Computed values

Formula  Space group  System  Theory  Remark  Result  measured
SrCaIr2O6  C2/m  -  optB88-vdW  -  average DOS within approximately ±0.4 eV of the Fermi level 0.525 states/eV per atom; spin polarization near the Fermi level -0.92 %; largest atomic spin magnetic moment 0.125 Bohr magnetons  -
monoclinic Cd4Hg6TeS3Se6  Pm  -  Stillinger-Weber (force field)  -  lowest ω_opt(Γ) (< 0 if imaginary) 30.26 cm-1  -
cubic Hf-Cr-Mn compound Hf2CrMn  Fm-3m  uniaxial ε_[111] = -3%, ε_⊥ = 0  HSE06  -  net magnetization 0.72 Bohr magnetons per atom  -
C40 MoSi2  -  -  Hartree-Fock  -  computed VBM–CBM gap 5.39 eV  -
tetragonal HfTe (hafnium telluride)  P4/nmm  (001)-plane biaxial strain: +2.4%  HSE06+D3(BJ)  doubtful: it relaxed to a cell whose proportions differ from the given one's by over 8%  computed VBM–CBM gap 0.00 eV  -
YWN3  Pmc21  -  SG4  -  computed VBM–CBM gap 1.50 eV  -
orthorhombic Fe-Pt-Ni compound FePtNi3  Cmcm  -  r²SCAN  -  net magnetization 1.12 Bohr magnetons per atom  -
trigonal Ba3CaGe2O9  P-3m1  -  MACE-MPA-0 (machine-learned potential)  -  G_VRH 46.35 GPa; E_Hill 119.8 GPa; stiffness matrix element C11 153.8 GPa; stiffness matrix element C12 63.10 GPa; stiffness matrix element C13 67.91 GPa; stiffness matrix element C33 158.2 GPa  -
MoCrIr6  P4/mmm  -  PBEsol  -  unit-cell edge length a 5.400 Å; lattice parameter c 3.819 Å; density ρ 19.41 g/cm3; mean nearest-neighbour distance 2.692 Å; shortest Mo–X distance (X in the first shell) 2.700 Å; longest Mo bond length in the first coordination shell 2.707 Å  -
tetragonal Cr-Ni-Al compound CrNi2Al3  P4/mmm  (001)-plane biaxial strain: +1%  r²SCAN  not the ground state  average DOS within approximately ±0.4 eV of the Fermi level 0.457 states/eV per atom; largest atomic spin magnetic moment 2.696 Bohr magnetons; strain energy E_s 1.291 meV per atom; average of the two in-plane principal stresses (tension taken as positive) 1.289 GPa  -
cubic Zn6SnSiNF  F-43m  -  vdW-DF3-opt1  -  volume per atom 15.5 Å^3/atom  -
orthorhombic W-Ir-Rh-Al compound W2IrRh3Al2  Cmcm  -  AM05  doubtful: it includes the strain energy of another functional's geometry  ΔE vs. I4mm order -0.750 meV per atom  -
Mn3Pd11  C2/m  -  SevenNet-l3i5 (machine-learned potential)  -  lowest ω_opt(Γ) (< 0 if imaginary) 55.58 cm-1  -
CeNiSi  P63/mmc  -  PBEsol  -  stiffness matrix element C44 45.96 GPa; ν (Hill average) 0.341; speed of sound (longitudinal, polycrystalline) 4.892 km s⁻¹; shear sound speed (polycrystalline) 2.400 km s⁻¹; Debye temperature Θ_D from the average sound velocity 306.1 K  -
tetragonal In2Ga2PSb3  P4mm  -  PBEsol  -  computed VBM–CBM gap 0.00 eV  -
Pb3P2O8  C2/m  -  rev-vdW-DF2  doubtful: it relaxed to a cell whose proportions differ from the given one's by over 8%  E_f -2.04 eV per atom  Pb3P2O8 (C2/c): formation enthalpy -2594 kJ/mol (298.15 K)